Simulation summary

| formula | system | theory | remark | result |
|---|---|---|---|---|
| hydroxylated monoclinic ZrO2(-111), with 4.5 bridging OH per nm² | surface Zr atom (bonded to 6 O, and to I of the adsorbate; 1.8 Å below the adsorbate-free surface's top heavy atom; one of 2 alike) beside reacted SiH2I2 (split into SiH2 (on O and Zr), I (on Zr) and I (with no bond to the surface)), coverage 0.75 per nm² | r2SCAN ΔSCF on r2SCAN+rVV10 geometries | its lab check passed, but had no case like this; its calibration, in a metal, may not carry over; other products may be lower; less sure for a transition metal in a compound | Zr 3d5/2 core-electron binding energy (CEBE) from the adsorbate-free substrate's vacuum level on a scale anchored to one measured line 186.27 eV |
| hydroxylated α-Al2O3 (0001) facet with bridge-bonded OH at a surface concentration of 15.3/nm² | Zr atom (in C9H17N2Zr; bonded to 2 N and 5 C, and to 3 O of the surface) of the adsorbed product of the step O-H* + ZrCp(NMe2)3 → O-Zr(C5H5)(NMe2)2* + HNMe2, surface coverage 0.73 nm⁻² | PBEsol ΔSCF on r2SCAN+rVV10 geometries | its lab check passed, but had no case like this; its calibration, in a metal, may not carry over; the product may have lower forms; less sure for a transition metal in a compound | Zr 3d5/2 core-electron binding energy (CEBE) from the adsorbate-free substrate's vacuum level on a scale anchored to one measured line 184.79 eV |
| (101) surface of α-cristobalite SiO2 with a single-silanol density of 4.9 nm⁻² | Zr atom (in C6H18N3Zr; bonded to 3 N, and to 2 O of the surface) of the adsorbed product of the step O-H* + Zr(NMe2)4 → O-Zr(NMe2)3* + HNMe2, surface coverage 0.61 nm⁻² | r2SCAN ΔSCF on r2SCAN+rVV10 geometries | its lab check passed, but had no case like this; its calibration, in a metal, may not carry over; the product may have lower forms; less sure for a transition metal in a compound | Zr 3d5/2 core-electron binding energy (CEBE) from the adsorbate-free substrate's vacuum level on a scale anchored to one measured line 186.16 eV |
| gaseous tetrakis(ethylmethylamido)zirconium (Zr(NEtMe)4) | Zr atom (bonded to 4 N), isolated molecule | RPBE ΔSCF on r2SCAN+rVV10 geometries | its lab check passed, but lacked some of these elements; its calibration, in a metal, may not carry over; less sure for a transition metal in a compound | Zr 3d5/2 photoelectron peak position on a vacuum-referenced binding-energy scale calibrated with one experimental line 184.95 eV |
| pristine TiN (100) facet | Zr atom (bonded to 4 Cl, and to N of the surface) of intact adsorbed ZrCl4, surface coverage 0.86 nm⁻² | RPBE ΔSCF on r2SCAN+rVV10 geometries | its lab check passed, but had no case like this; its calibration, in a metal, may not carry over; less sure for a transition metal in a compound | binding energy Eb of the zirconium 3d5/2 level with respect to the Fermi energy after calibration to one experimental line 180.32 eV |
| gaseous zirconium tetrabromide (ZrBr4) | Zr atom (bonded to 4 Br), isolated gas-phase molecule | PBEsol ΔSCF on r2SCAN+rVV10 geometries | its lab check passed, but lacked some of these elements; its calibration, in a metal, may not carry over; less sure for a transition metal in a compound | Zr 3d5/2 photoelectron peak position on a vacuum-referenced binding-energy scale calibrated with one experimental line 188.41 eV |
| β-Si3N4(0001) with 6.0 NH2 and 6.0 NH per nm² | Zr atom (in C6H18N3Zr; bonded to 3 N, and to 2 N of the surface) of the adsorbed product of the step N-H* + Zr(NMe2)4 → N-Zr(NMe2)3* + HNMe2, coverage 0.67 per nm² | r2SCAN ΔSCF on r2SCAN+rVV10 geometries | its lab check passed, but had no case like this; its calibration, in a metal, may not carry over; the product may have lower forms; less sure for a transition metal in a compound | Zr 3d5/2 core-electron binding energy (CEBE) from the adsorbate-free substrate's vacuum level on a scale anchored to one measured line 184.18 eV |
| adsorbate-free Si(100) with buckled Si-Si dimers in a p(2×2) arrangement | Zr atom (bonded to 3 N and 5 C, and to Si of the surface) of intact adsorbed ZrCp(NMe2)3, surface coverage 0.85 nm⁻² | HSE06 ΔSCF on r2SCAN+rVV10 geometries | its lab check passed, but had no case like this; partly dissociated, with a bond stretched by over 18%; its calibration, in a metal, may not carry over; less sure, as electrons probably drifted into a level that the hole pulls down; less sure for a transition metal in a compound | Zr 3d5/2 core-electron binding energy (CEBE) from the adsorbate-free substrate's vacuum level on a scale anchored to one measured line 186.25 eV |